Within DFT-PBEsol, the band of the bend of NH bonded to two Si (the 4th highest in wavenumber of 4 such; one mode per cell) at the reacting site after the step N-HfCl3* + NH3 → N-HfCl2(NH2)* + HCl (earlier: HfCl4 binds at N-H and loses Cl as HCl) on (0001)-oriented β-Si₃N₄ with 6.0 NH₂ and 6.0 NH surface species per nm² (1.5 nm² cell) (remark: such values missed their lab check in r2SCAN+rVV10; the product may have lower forms; less sure, as it couples to atoms that were held) is found to have a harmonic frequency of 705 cm⁻¹.